crystal; space group; system; method; remark; energy relative to the rutile phase [meV/atom]
rutile SnO2; P42/mnm; started as Pnnm; PET-OMAD-S (machine-learned potential); -; 0.000
beta-cristobalite SiO₂; I4̄2d; -; BKS (force field); doubtful; 134.7
rutile GeO2; P42/mnm; started as Pnnm; revPBE+D3(BJ); -; 0.000